## PdNiSi2 in P21/m, (110) surface, 8.6 Å film
DFT (PBE) results
remark: doubtful: it includes the strain energy of another functional's geometry
surface energy: 1.55 J/m²

## (111) TiAg₃ surface in Pm3̄m, t_film = 7.1 Å
DFT-LDA results
net magnetic moment: 0.46 μB per atom

## TaNbCN in Cm
DFT-LDA results
density of states within about 0.4 eV of the Fermi level: 0.514 states/eV per atom

## hafnium silicate in Cmmm, neutral O vacancy (V_O) (next to 2 Si), 24-atom simulation cell, with respect to the elemental phases
RPBE results
remark: doubtful: it includes the strain energy of another functional's geometry
formation energy: 5.12 eV

## MgHg₂S₂Se in P3m1
HSE06 hybrid DFT results
calculated band gap: 0.79 eV

## (100) PtNiGeSi surface in Pmn2₁, t_film = 8.7 Å
DFT (PBEsol) results
work function: 4.88 eV

## TaSi₃C₄ in Cm, neutral Si vacancy (V_Si) (site 1 of 3), 24-atom simulation cell, with respect to the elemental phases
r2SCAN meta-GGA results
formation energy: 1.64 eV

## RuAl₂B₆ in R3̄m
DFT (PBE) results
density of states within about 0.4 eV of the Fermi level: 0.407 states/eV per atom

## (001) beta-GaAlO₃ surface, t_film = 16.5 Å
DFT-LDA results
electron affinity: 5.47 eV

## (112̄0) Cs₂PtC₂ surface in P3̄m1, t_film = 8.6 Å
r2SCAN meta-GGA results
mean distance to the nearest neighbour: 2.154 Å
distance between the film's outermost nuclei: 5.736 Å
shortest distance between two atoms: 1.268 Å

## Li₂CdSiO₄ in Pmm2
DFT (PBE) results
calculated band gap: 1.72 eV

## (100) Nb₄CN₂ surface in I4̄m2, t_film = 4.4 Å
DFT (PBE) results
calculated band gap: 0.00 eV

## ordered YSc₀.₅AlIn₀.₅N₃ in C2/m
r2SCAN+rVV10 results
remark: doubtful: it includes the strain energy of another functional's geometry
formation energy: -1.40 eV per atom

## HfZr₂AlC₄ in Pmmm
DFT (PBEsol) results
bulk modulus: 219 GPa

## SnCSi in P3m1, Al substituting for Sn (4-fold site), 1 in 8
TPSS results
remark: doubtful: it includes the strain energy of another functional's geometry
substitution energy: -1.32 eV

## (001) yttrium phosphide surface in Fm3̄m, t_film = 5.6 Å
PBE+SOC results
work function: 3.79 eV

## ZrSnTe₄ in P3̄m1, substitutional In impurity at the Sn site (In_Sn), substitution level 1/4
r2SCAN+D3(BJ) results
lattice constant a: 4.032 Å
lattice constant c: 13.56 Å
mean distance from the doped site to its 6 nearest neighbours: 2.939 Å
change in volume per atom: -0.232 %

## hexagonal Laves phase TaCr₂
DFT (PBEsol) results
density of states within about 0.4 eV of the Fermi level: 0.948 states/eV per atom

## (112̄0) ordered In₀.₅Ga₀.₅Sb surface in P3m1, t_film = 9.1 Å
HSEsol results
electron affinity: 3.76 eV

## Sn₃SiGeC₃ in P3m1, atomically thin sheet, 2-layer
revPBE results
density of states at the Fermi level: 0.196 states/eV per atom

## (001) rocksalt hafnium carbide surface, t_film = 18.4 Å
DFT (PBEsol) results
mean distance to the nearest neighbour: 2.266 Å
distance between the film's outermost nuclei: 16.13 Å
shortest distance between two atoms: 2.201 Å

## ZrWN₂ in P6̄
rSCAN results
density of states within about 0.4 eV of the Fermi level: 0.155 states/eV per atom

## MgCd₄ZnSe₆ in Cm, neutral Cd vacancy (V_Cd) (site 4 of 4), 36 atoms per supercell
PBEsol+D3(BJ) results
remark: doubtful: the moment doesn't fit the electron count, so bands are partly filled on this k-mesh
net spin moment of the cell: 0.944 μB
largest spin moment on one atom: 0.238 μB

## (110) ordered NiGe₀.₅Si₀.₅ surface in Pmm2, t_film = 6.8 Å
DFT-LDA results
work function: 4.83 eV